Cu2In2SnSb (space group No. 115), biaxially strained by +3% in the (001) plane / SevenNet-0 (machine-learned potential) / strain energy per atom 9.061 meV atom⁻¹ / mean biaxial stress (tension positive) 2.022 GPa
ZrPtS4, freestanding sheet, uniaxial strain of -0.8% parallel to the shortest primitive vector / GGA-PBE / strain energy per atom 0.666 meV atom⁻¹ / uniaxial stress as force per unit width (positive for tension) -0.693 N/m
PZT 50/50 (space group No. 99), -3.6% (100) biaxial strain, out-of-plane dimension fixed / CHGNet 0.3.0 (machine-learned potential) / strain energy per atom 23.44 meV atom⁻¹ / mean biaxial stress (tension positive) -7.607 GPa
GaAlP2 (space group No. 156), -2% axial strain in the [11-20] direction / PET-OMat-S+D3(BJ) (machine-learned potential) / strain energy per atom 3.460 meV atom⁻¹ / longitudinal stress in uniaxial tension (+) or compression (−) -2.739 GPa
titanium orthosilicate (space group No. 187), +2% axial strain in the [1-100] direction / DFT-LDA / strain energy per atom 2.026 meV atom⁻¹ / longitudinal stress in uniaxial tension (+) or compression (−) 1.613 GPa
Mg2Cd2S3Se (space group No. 65), biaxially strained by -2% in the (010) plane / GGA-PBE / strain energy per atom 7.738 meV atom⁻¹ / mean biaxial stress (tension positive) -3.079 GPa
lead fluoride (space group No. 225), biaxially strained by +2.4% in the (001) plane / vdW-DF / strain energy per atom 6.650 meV atom⁻¹ / mean biaxial stress (tension positive) 2.345 GPa
Ba2SnTiO6 (space group No. 38), +1.5% axial strain in the [001] direction / PET-OMAD-S (machine-learned potential) / strain energy per atom 1.752 meV atom⁻¹ / longitudinal stress in uniaxial tension (+) or compression (−) 2.723 GPa
silver orthoborate (space group No. 155), -2.4% axial strain in the [0001] direction / GGA-PBEsol / strain energy per atom 1.458 meV atom⁻¹ / longitudinal stress in uniaxial tension (+) or compression (−) -1.382 GPa
strontium stannate (space group No. 148), uniaxial [0001] strain of -3%, laterally clamped / GGA-PBEsol / strain energy per atom 6.718 meV atom⁻¹ / longitudinal stress in uniaxial tension (+) or compression (−) -4.729 GPa
CdTiCl6, freestanding sheet, biaxially strained in plane by +2.4% / GGA-PBE / strain energy per atom 4.184 meV atom⁻¹ / avg. in-plane σ2D (tension > 0) 0.586 N/m
GaAlO3 (space group No. 146), biaxially strained by +1% in the (0001) plane / PET-OMat-S (machine-learned potential) / strain energy per atom 2.721 meV atom⁻¹ / mean biaxial stress (tension positive) 4.412 GPa
CdZn5O6 (space group No. 8), +1% axial strain in the [100] direction / PET-OMAD-S (machine-learned potential) / strain energy per atom 0.345 meV atom⁻¹ / longitudinal stress in uniaxial tension (+) or compression (−) 0.938 GPa
TaW (space group No. 10), +1% axial strain in the [100] direction / PET-MAD-S 1.6 (machine-learned potential) / strain energy per atom 1.046 meV atom⁻¹ / longitudinal stress in uniaxial tension (+) or compression (−) 1.952 GPa
Mg2Cd2Se3Te (space group No. 8), biaxially strained by -1.2% in the (001) plane / PBE+D3(BJ) / strain energy per atom 1.328 meV atom⁻¹ / mean biaxial stress (tension positive) -0.612 GPa
RuIr (space group No. 166), [0001], [1-100] shear strain component = +3.6% / CHGNet 0.3.0 (machine-learned potential) / strain energy per atom 3.496 meV atom⁻¹ / tangential stress 2.122 GPa
wurtzite InAs (space group P63mc), -0.5% biaxial strain in the (0001) plane / GFN1-xTB (tight binding) / strain energy per atom 0.374 meV atom⁻¹ / mean biaxial stress (tension positive) -0.434 GPa
GaAlAs2 (space group P-4m2), -4.5% biaxial strain in the (001) plane / r2SCAN+D3(BJ) / strain energy per atom 39.20 meV atom⁻¹ / mean biaxial stress (tension positive) -6.516 GPa
WMoSe2Te2 (space group No. 187), biaxially strained by +2.4% in the (0001) plane / DFT-LDA / strain energy per atom 14.37 meV atom⁻¹ / mean biaxial stress (tension positive) 4.485 GPa
Sn2SSe (space group No. 38), biaxially strained by -0.5% in the (001) plane / rev-vdW-DF2 / strain energy per atom 0.554 meV atom⁻¹ / mean biaxial stress (tension positive) -0.642 GPa
C3Si2 (space group No. 160), biaxially strained by -2% in the (11-20) plane / GGA-PBEsol / strain energy per atom 14.28 meV atom⁻¹ / mean biaxial stress (tension positive) -11.95 GPa
HgCd2S2Se (space group No. 156), [0001], [11-20] shear strain component = +3% / CHGNet 0.3.0 (machine-learned potential) / strain energy per atom 0.450 meV atom⁻¹ / tangential stress 0.167 GPa
In3AlSb4 (space group Pm), -2% uniaxial strain along [100] / GGA-PBE / strain energy per atom 2.199 meV atom⁻¹ / longitudinal stress in uniaxial tension (+) or compression (−) -1.044 GPa
WMoS4, freestanding sheet, biaxially strained in plane by +4% / PET-OMAD-S (machine-learned potential) / strain energy per atom 46.44 meV atom⁻¹ / avg. in-plane σ2D (tension > 0) 6.029 N/m
SnGeSi2O8 (space group No. 44), biaxially strained by +2.4% in the (100) plane / rigid-ion Morse (force field) / strain energy per atom 16.05 meV atom⁻¹ / mean biaxial stress (tension positive) 10.41 GPa
Zn3S2Te (space group No. 156), biaxially strained by -1% in the (0001) plane / Stillinger-Weber (force field) / strain energy per atom 3.137 meV atom⁻¹ / mean biaxial stress (tension positive) -2.223 GPa
cubic aluminum arsenide, uniaxial [111] strain of +1.5%, laterally clamped / MACE-MPA-0 (machine-learned potential) / strain energy per atom 2.422 meV atom⁻¹ / longitudinal stress in uniaxial tension (+) or compression (−) 2.190 GPa
GeBi2Sb2Te7 (space group No. 164), uniaxial [11-20] strain of +3%, laterally clamped / rev-vdW-DF2 / strain energy per atom 6.210 meV atom⁻¹ / longitudinal stress in uniaxial tension (+) or compression (−) 2.113 GPa
PtPdTe4 (space group P21/c), -2.4% uniaxial strain along [001] / GGA-PBEsol / strain energy per atom 3.572 meV atom⁻¹ / longitudinal stress in uniaxial tension (+) or compression (−) -1.986 GPa
MgZnO2 (space group No. 156), +1.5% (11-20) biaxial strain, out-of-plane dimension fixed / rigid-ion Morse (force field) / strain energy per atom 4.511 meV atom⁻¹ / mean biaxial stress (tension positive) 3.929 GPa
SnGe2Se3 (space group No. 164), biaxially strained by +3% in the (0001) plane / GGA-PBEsol / strain energy per atom 12.35 meV atom⁻¹ / mean biaxial stress (tension positive) 2.777 GPa
Pb5S3Se2 (space group No. 166), biaxially strained by +3% in the (0001) plane / GGA-PBEsol / strain energy per atom 11.17 meV atom⁻¹ / mean biaxial stress (tension positive) 2.185 GPa